First-principles data

PON (#9) / r²SCAN shifted to the HSE06 gap / direct absorption onset at α = 1 μm⁻¹ 6.65 eV / calculated blueshift of the absorption onset from the bandgap 0.29 eV / direct absorption onset at α = 10 μm⁻¹ 7.13 eV / direct contribution to the absorption coefficient at 589 nm 0.00 per μm / ideal solar cell efficiency for a 0.5 μm thick absorber with direct absorption only 0.0 %
LuPuO4 (#123) / r²SCAN shifted to the HSE06 gap / n(E ⊥ c) at 589 nm 3.35 / index of refraction for c-polarized light (589 nm) 2.76
CsVS3 (P-1) / r²SCAN+rVV10 / mean Bader effective charge Q_B of Cs 0.83 e / mean Bader effective charge Q_B of V 1.57 e / mean Bader effective charge Q_B of S -0.80 e
La5SnGe2 (I4/mcm) / r2SCAN / second-order elastic constant C11 88.4 GPa / second-order elastic constant C12 24.3 GPa / second-order elastic constant C13 31.5 GPa / second-order elastic constant C33 67.6 GPa / second-order elastic constant C44 27.7 GPa / second-order elastic constant C66 28.5 GPa
AgBiOTe (#129) / r2SCAN / m_e* 0.19 m_0
Cs2RbSrF5 (#71) / r2SCAN / m_h* along b 7.4 m_0 / hole eff. mass (c direction) 9.5 m_0
Na2PdP2O7 (#15) / r2SCAN / bulk modulus 48 GPa
BaMn(PO4)ClF (#14) / r²SCAN+U / V_zz at the Ba nucleus 7.11 ×10²¹ V/m² / electric field gradient asymmetry η at the barium nucleus 0.63 / unsigned quadrupole coupling constant (QCC) of Ba 40.6 MHz / maximum barium nuclear quadrupole resonance (NQR) frequency 21.6 MHz / V_zz at the Mn nucleus -2.59 ×10²¹ V/m² / electric field gradient asymmetry η at the manganese nucleus 0.35